Simulation summary

We ran r2SCAN on gallium-doped wurtzite Zn$_{0.67}$Mg$_{0.33}$O (8.33% of the cation sites) with 4.17% compensating cation vacancies (cell relaxed to zero stress, single Zn$_{26}$Mg$_{16}$Ga$_{4}$O$_{48}$ SQS, lowest-energy polarization inversion path found with no imposed uniformity, 48 f.u.) (remark: not checked against measurements) and found that its ferroelectric switching barrier is 17.8 meV per formula unit.
We ran r²SCAN+rVV10 on a Cl atom (in Cl4W; bonded to W, and to Hf of the surface; Cl-W 2.64 Å, Cl-surface Hf 2.59 Å) of the adsorbed product of the step O-H* + WCl5 → O-WCl4* + HCl on HfO$_{2}$(-111) (monoclinic, hydroxylated, 2.3 terminal OH nm⁻² + 2.3 bridging OH nm⁻²) (at a coverage of 0.76/nm²) (remark: the product may have lower forms) and found that its perpendicular height above the outermost heavy atom of the adsorbate-free substrate is 1.1 Å.
We ran HSE06 on a N_3≡As configuration, As substituting for the dangling-bond Si, near the interface of Si$_{3}$N$_{4}$ on the polar GaN faces (interface 2, GaN (000-1) (N face)/amorphous Si$_{3}$N$_{4}$, d = 1.0 Å into the Si$_{3}$N$_{4}$) (remark: one site in one model; this method missed its lab check) and found that its 75As isotropic hyperfine interaction at the main spin-bearing atom, charge state -1 is -12.2 MHz.
We ran HSE06 on the zinc–vacancy complex (Zn$_\text{Ga}$–Vac$_\text{O}$) in ZnGaInO$_{4}$ [P2/m] (Ga and Zn ordered in rows, charge 0, spin 1/2, on the O site with 2 Ga and 2 Zn at a mean 1.99 Å, about Cs symmetry, nucleus: O with 1 Zn at 1.97 Å and 3 In at 2.17 to 2.18 Å, 1.97 Å from the atom with the most spin, mean of 2 alike) (remark: this charge is never the stable one) and found that its p contribution to the site's PAW-sphere spin magnetisation is 0.024 electrons.